First-principles data

spinel VMg₂O₄, lithium-for-vanadium substitution, 25% Li by HSE -> net spin moment of the cell 0.000 μB, largest spin moment on one atom 0.000 μB
MgZnSiO4 [Pmc21], neutral Mg vacancy, 28-atom cell by r²SCAN -> net spin moment of the cell 2 μB, largest spin moment on one atom 0.238 μB
rhombohedral PbCs₄Br₆, bismuth-for-lead substitution, 1 in 4 by r²SCAN -> net spin moment of the cell 1 μB, largest spin moment on one atom 0.505 μB
Rb₂SeCl₆ [Fm3̄m], neutral rubidium monovacancy, 36-atom cell by DFT-LDA -> net spin moment of the cell 0.980 μB, largest spin moment on one atom 0.040 μB
ordered Ga₀.₇₅Al₀.₂₅As₀.₈₇₅Sb₀.₁₂₅ [Pmm2], neutral aluminum monovacancy, 32-atom cell by DFT-LDA (remark: doubtful: the moment doesn't fit the electron count, so bands are partly filled on this k-mesh) -> net spin moment of the cell 0.718 μB, largest spin moment on one atom 0.056 μB
CaH₂PbO₂Br₂ [Cm], nitrogen-for-oxygen substitution (3-fold site), 1 in 8 by GGA-PBEsol -> net spin moment of the cell 1 μB
Al₄In₃P₆As [Cm], neutral indium monovacancy (site 2 of 3), 42-atom cell by DFT-LDA (remark: doubtful: the moment doesn't fit the electron count, so bands are partly filled on this k-mesh) -> net spin moment of the cell 1.169 μB, largest spin moment on one atom 0.456 μB
ordered Ge₀.₅Si₀.₅O₂ [P4̄2₁m], neutral germanium monovacancy, 24-atom cell by GGA-PBEsol (remark: doubtful: the moment doesn't fit the electron count, so bands are partly filled on this k-mesh) -> net spin moment of the cell 3.654 μB, largest spin moment on one atom 0.467 μB
SnMgO₂ [Ama2], nitrogen-for-oxygen substitution (next to 1 Mg and 3 Sn), 1 in 16 by optB88-vdW -> net spin moment of the cell 0.999 μB, largest spin moment on one atom 0.195 μB
Fe2CoGe [F-43m], Be substituting for Co, 1 in 8 by r²SCAN (remark: doubtful) -> net spin moment of the cell 45.65 μB
Cr₂Sr₃O₈ [C2], neutral strontium monovacancy (8-fold site), 26-atom cell by r²SCAN -> net spin moment of the cell 2 μB, largest spin moment on one atom 0.799 μB
Cs2PdSb2 [C2/c], Ir substituting for Pd, 1 in 6 by PBEsol+SOC -> net spin moment of the cell 0.916 μB, largest spin moment on one atom 0.433 μB, largest orbital moment on one atom, in size 0.058 μB
YFrO₂ [P6₃/mmc], neutral oxygen self-interstitial, 32-atom cell by r2SCAN+D3(BJ)-ATM -> net spin moment of the cell 2 μB, largest spin moment on one atom 0.984 μB
Ba₂SiSSe₃ [P2₁/m], phosphorus-for-selenium substitution (site 1 of 2), 8.33% P by r²SCAN -> net spin moment of the cell 1 μB, largest spin moment on one atom 0.402 μB
orthorhombic ZnGeN2 [Pna21], Si substituting for N (site 1 of 2), 1 in 16 by r2SCAN+D3(BJ) -> net spin moment of the cell 1 μB, largest spin moment on one atom 0.245 μB
FeBa₃O₄ [R3̄c], gallium-for-iron substitution, 1 in 4 by AM05+U (remark: doubtful) -> net spin moment of the cell 12.99 μB
triclinic NbBiO₄, strontium-for-bismuth substitution (6-fold site), 25% Sr by mBEEF -> net spin moment of the cell 0.999 μB, largest spin moment on one atom 0.171 μB
GeSb₂Te₄ [R3m], molybdenum-for-germanium substitution, 1 in 4 by r²SCAN (remark: doubtful: the moment doesn't fit the electron count, so bands are partly filled on this k-mesh) -> net spin moment of the cell 3.519 μB, largest spin moment on one atom 2.377 μB
Bi₅AuCa₈ [I4̄], neutral bismuth monovacancy (site 1 of 2), 28-atom cell by optB86b-vdW (remark: doubtful) -> net spin moment of the cell 0.286 μB, largest spin moment on one atom 0.013 μB
Ti₂Si₅C₇ [R3m], phosphorus-for-silicon substitution (site 2 of 5), 20% P by r²SCAN (remark: doubtful: the moment doesn't fit the electron count, so bands are partly filled on this k-mesh) -> net spin moment of the cell 0.847 μB, largest spin moment on one atom 0.360 μB
HfS₃ [P2₁/m], rhodium-for-hafnium substitution, 1 in 8 by r2SCAN+D3(BJ) -> net spin moment of the cell 1 μB, largest spin moment on one atom 0.136 μB
Ba4Zr3O10 [I4/mmm], P substituting for O (site 3 of 4), 1 in 20 by GGA-PBEsol (remark: doubtful) -> net spin moment of the cell 0.333 μB, largest spin moment on one atom 0.184 μB
TaSr₃LiO₆ [R3̄c], magnesium-for-lithium substitution, 1 in 4 by r²SCAN -> net spin moment of the cell 0.921 μB, largest spin moment on one atom 0.083 μB
Al₃CoSc₂ [P6₃/mmc], neutral cobalt antisite on the scandium site, 36-atom cell by HSE12s (remark: doubtful) -> net spin moment of the cell 7.613 μB